Simulation summary

Q: What does r2SCAN ΔSCF on r2SCAN+rVV10 geometries give for a surface O atom (bonded to Si, and to Cr of the adsorbate; 0.1 Å above the adsorbate-free surface's top heavy atom) beside the adsorbed product of the step O-CrO2Cl* + H2O → O-CrO2(OH)* + HCl (earlier: CrO2Cl2 binds at O-H and loses Cl as HCl) on α-cristobalite SiO2(101) with 4.9 Q³ silanols/nm² (adsorbed at a surface density of 0.61 × 10¹⁴ per cm²) (remark: its lab check passed, but had no case like this; the product may have lower forms)?
A: The O 1s core-level binding energy (CLBE, from the surface's pre-adsorption vacuum level, aligned to one measured peak) is 537.60 eV, the O 1s binding energy shift relative to the substrate peak is -0.37 eV, the O 1s initial-state shift vs. the substrate line is 0.44 eV and the core-hole screening contribution to the O 1s BE shift relative to the substrate signal is -0.81 eV.

Q: What does HSE06 ΔSCF on r2SCAN+rVV10 geometries give for a surface O atom (bonded to H and Hf, and to Al of the adsorbate; 0.1 Å above the adsorbate-free surface's top heavy atom) beside the adsorbed product of the step O-AlMeCl* + H2O → O-AlCl(OH)* + CH4 (earlier: AlMe2Cl monomer binds at O-H and loses Me as CH4) on hydroxylated monoclinic HfO2(-111), with 2.3 terminal OH and 2.3 bridging OH per nm² (coverage 0.76 per nm²) (remark: its lab check passed, but had no case like this; the product may have lower forms)?
A: The O 1s core-level binding energy (CLBE, from the surface's pre-adsorption vacuum level, aligned to one measured peak) is 537.71 eV and the O 1s binding energy shift relative to the substrate peak is 2.52 eV.